rhombohedral graphite (C) (R-3m), started as R-3m (form 1) | rev-vdW-DF2 | calculated density: 2.299 g/cc | mean nearest-neighbour (NN) spacing: 1.423 angstrom | unit-cell parameter a: 2.465 angstrom | c-axis lattice parameter: 9.892 angstrom | shortest C nearest-neighbor distance: 1.423 angstrom; vs experiment: a = 2.461, c = 10.061 Å (graphite β, rhombohedral, hexagonal axes); C (lonsdaleite, P63/mmc): density 3.51 g/cm³
K2SnF6 (P-3m1) | PBEsol | calculated density: 3.718 g/cc | mean nearest-neighbour (NN) spacing: 2.160 angstrom | unit-cell parameter a: 5.883 angstrom | c-axis lattice parameter: 4.632 angstrom | avg. NN distance at the K site (12 neighbors): 2.925 angstrom
GeCo (Pm-3m) | PBE | calculated density: 8.689 g/cc | mean nearest-neighbour (NN) spacing: 2.537 angstrom | unit-cell parameter a: 2.930 angstrom | avg. NN distance at the Ge site (8 neighbors): 2.537 angstrom; vs experiment: GeCo (Ni3Sn4 type, C2/m): density 8.24 g/cm³ (pycnometric)
orthorhombic Ag2YTe2F (Cmmm) | PBEsol | calculated density: 6.392 g/cc | mean nearest-neighbour (NN) spacing: 2.688 angstrom | unit-cell parameter a: 7.834 angstrom | cell parameter along the b axis: 9.095 angstrom | c-axis lattice parameter: 4.221 angstrom | avg. NN distance at the Ag site (8 neighbors): 3.170 angstrom
ZrSnSe4 (P-3m1) | r²SCAN+D3(BJ) | calculated density: 5.620 g/cc | mean nearest-neighbour (NN) spacing: 2.700 angstrom | unit-cell parameter a: 3.805 angstrom | c-axis lattice parameter: 12.39 angstrom | avg. NN distance at the Se site (3 neighbors): 2.700 angstrom
trigonal Cu2InAlO4 (P-3m1) | PBEsol | calculated density: 5.875 g/cc | mean nearest-neighbour (NN) spacing: 1.893 angstrom | unit-cell parameter a: 3.069 angstrom | c-axis lattice parameter: 11.54 angstrom | avg. NN distance at the In site (6 neighbors): 2.133 angstrom
cubic Ag2O | PBEsol | calculated density: 7.337 g/cc | mean nearest-neighbour (NN) spacing: 2.042 angstrom | unit-cell parameter a: 4.716 angstrom | avg. NN distance at the Ag site (2 neighbors): 2.042 angstrom; vs experiment: density 7.14 g/cm³ (cubic, 289.65 K), a = 4.72 Å (cubic, 298 K)
hexagonal CuHg4As3 (P-6m2) | PBEsol | calculated density: 10.23 g/cc | mean nearest-neighbour (NN) spacing: 2.741 angstrom | unit-cell parameter a: 4.731 angstrom | c-axis lattice parameter: 9.133 angstrom | mean first-shell distance at the Hg site: 2.935 angstrom
cubic CsKMnF6 (F-43m) | PBEsol | calculated density: 3.569 g/cc | mean nearest-neighbour (NN) spacing: 2.092 angstrom | unit-cell parameter a: 8.593 angstrom | avg. NN distance at the K site (12 neighbors): 3.056 angstrom
cubic MnRhNiSi (F-43m) | PBEsol | calculated density: 8.368 g/cc | mean nearest-neighbour (NN) spacing: 2.507 angstrom | unit-cell parameter a: 5.791 angstrom | avg. NN distance at the Si site (8 neighbors): 2.507 angstrom
EuSnN2 (P3m1) | PBEsol | calculated density: 7.051 g/cc | mean nearest-neighbour (NN) spacing: 2.146 angstrom | unit-cell parameter a: 3.704 angstrom | c-axis lattice parameter: 5.919 angstrom | mean first-shell distance at the Sn site: 2.038 angstrom
monoclinic RuPtPd2Si4 (Pm) | PBE | calculated density: 8.754 g/cc | mean nearest-neighbour (NN) spacing: 2.441 angstrom | unit-cell parameter a: 5.651 angstrom | cell parameter along the b axis: 3.317 angstrom | c-axis lattice parameter: 6.287 angstrom | interaxial angle β in the conventional cell: 90.31 degrees